Calculated properties

C₅H₅N₃O₄ (P2₁/c) by r2SCAN+rVV10 -> hole effective mass along b 4.5 m₀, effective mass of holes at 27° to the a-axis 9.2 m₀, hole effective mass along a direction 10° from [101] 14 m₀
Mg₂Zn₆Ga (P3̄m1) by r²SCAN -> magnitude of the Zn quadrupole coupling constant 4.43 MHz, highest zero-field quadrupole resonance frequency of the Zn nuclei 1.32 MHz, electric field gradient Vzz at Ga -4.27 ×10²¹ V/m², ηQ(Ga) 0.00, magnitude of the Ga quadrupole coupling constant 17.6 MHz, highest zero-field quadrupole resonance frequency of the Ga nuclei 8.82 MHz
MgPd₁₄In (P4/mmm) by r²SCAN -> ωp 4.60 eV, rms band velocity at the Fermi level 3.47 ×10⁵ m/s, ρ0 × λ 9.77 ×10⁻¹⁶ Ω m², smallest intraband plasma frequency 4.08 eV, max. plasma freq. 4.84 eV, best-axis ρλ 9.01 ×10⁻¹⁶ Ω m²
Y₂NpO₆ (Immm) by r2SCAN+U -> Y 4d PDOS per atom integrated over occupied states 1.1, VBM-referenced center of mass of the occupied Y 4d partial DOS -3.24 eV, Np 6d PDOS per atom integrated over occupied states 1.5, VBM-referenced center of mass of the occupied Np 6d partial DOS -4.06 eV, Np 5f PDOS per atom integrated over occupied states 3.5, VBM-referenced center of mass of the occupied Np 5f partial DOS -1.94 eV
Zr₂Zn₁₆Al (R3m) by r²SCAN -> Zr 4d PDOS per atom integrated over occupied states 3.8, Zr 4d-band center vs. EF (occupied states) -2.12 eV, Zn 3d PDOS per atom integrated over occupied states 10, Zn 3d-band center vs. EF (occupied states) -8.19 eV, Al 3p PDOS per atom integrated over occupied states 3.5, Al 3p-band center vs. EF (occupied states) -4.12 eV
La12Ni6Au (Im-3) by r²SCAN -> ωp 2.08 eV, rms band velocity at the Fermi level 2.36 ×10⁵ m/s, ρ0 × λ 29.2 ×10⁻¹⁶ Ω m²
Pt5GeSb (P4/mmm) by r²SCAN -> average Bader volume of Pt 18.0 Å^3, average Bader volume of Ge 10.8 Å^3, average Bader volume of Sb 15.4 Å^3
YZr₂Zn (Immm) by r²SCAN -> Y 4d PDOS per atom integrated over occupied states 2.3, Y 4d-band center vs. EF (occupied states) -1.63 eV, Zr 4d PDOS per atom integrated over occupied states 3.2, Zr 4d-band center vs. EF (occupied states) -1.39 eV, Zn 3d PDOS per atom integrated over occupied states 9.9, Zn 3d-band center vs. EF (occupied states) -7.39 eV
Cu₂MoTe₄ (I4̄2m) by r2SCAN+rVV10 -> Pugh's ratio B/G 1.50, vl 2.84 km s⁻¹, vt 1.68 km s⁻¹, mean sound speed 1.87 km s⁻¹, TD 184 K, κ_min 0.38 W m⁻¹ K⁻¹
CePdAl3 (I4mm) by r²SCAN -> ωp 3.17 eV, rms band velocity at the Fermi level 3.25 ×10⁵ m/s, ρ0 × λ 17.6 ×10⁻¹⁶ Ω m², smallest intraband plasma frequency 2.76 eV, max. plasma freq. 3.36 eV, best-axis ρλ 16.6 ×10⁻¹⁶ Ω m²
Sr₂Ag₇Ga (P4̄m2) by r²SCAN -> C11 63.5 GPa, C12 47.4 GPa, C13 58.6 GPa, C33 82.4 GPa, C66 12.9 GPa
ZnCoO₃ (P1̄) by HSE06 -> maximum absolute local magnetic moment on Co (atomic-sphere integration) 0.92 μ_B
MnZn₆Ga (Amm2) by r²SCAN -> worst-axis ρ0λ 17.7 ×10⁻¹⁶ Ω m²
Li₂PbP₂O₇ (R32) by r²SCAN -> first-neighbor distance r(P–O) 1.52 angstrom, first-neighbor distance r(Li–O) 1.85 angstrom, first-neighbor distance r(Pb–O) 2.58 angstrom
CsTl2MnBr6 (P21/c) by r2SCAN+U+rVV10 -> VBM-referenced center of mass of the occupied Mn 3d partial DOS -3.88 eV, Br 4p PDOS per atom integrated over occupied states 5.4, VBM-referenced center of mass of the occupied Br 4p partial DOS -1.78 eV
PrNdCl₃ (C2/m) by r2SCAN+rVV10 -> energy offset between the first and second valence bands 0.29 eV
KCo5S8 (C2/m) by HSE06 -> calculated Eg^dir 1.61 eV, calculated SOC-corrected band gap 1.28 eV
Ca₂Fe₂Si₂N (C2/m) by r²SCAN -> average Bader volume of Ca 12.9 Å^3, average Bader volume of Fe 14.0 Å^3, average Bader volume of Si 22.3 Å^3, average Bader volume of N 14.1 Å^3
Cs2RbMnF6 (I4/m) by r2SCAN+U -> average Bader volume of Cs 35.4 Å^3, average Bader volume of Rb 23.3 Å^3, average Bader volume of Mn 7.5 Å^3, average Bader volume of F 15.8 Å^3
LaCu2Al2 (I4/mmm) by r²SCAN -> C11 149 GPa, C12 46.8 GPa, C13 73.6 GPa, C33 122 GPa, C44 60.6 GPa, C66 26.9 GPa
Ba₂Sr₃Mg₄ (P3̄m1) by r²SCAN -> modulus of rigidity (G) 7.9 GPa, elastic modulus 20.5 GPa, Poisson ratio 0.29, calculated density 2.82 g/cm³, incompressibility K 16.5 GPa, A^U 3.3
YScMn₂Ge₂C (Cm) by r²SCAN -> C44 85.2 GPa, C55 69.1 GPa, C66 59.5 GPa, C15 10.6 GPa, C25 5.4 GPa, C35 -6.4 GPa
Bi₄O₃(BO₃)₂ (P2₁/c) by r2SCAN shifted to the HSE06 gap with spin–orbit coupling -> long-wavelength refractive index 2.26, ε∞ 5.11, n(589 nm) 2.36, optical birefringence (λ → ∞) 0.034, birefringence Δn at 589 nm 0.036, Abbe number 18
Ca2InRuO6 (C2/m) by r²SCAN -> electron density-of-states effective mass 1.5 m₀, conduction band effective density of states Nc at room temperature 4.4e+19 cm^-3, gap to the next-higher conduction band in the same spin channel 0.22 eV, hole eff. mass 2.1 m₀, hole density-of-states effective mass 2.1 m₀, effective density of states in the valence band at room temperature 7.6e+19 cm^-3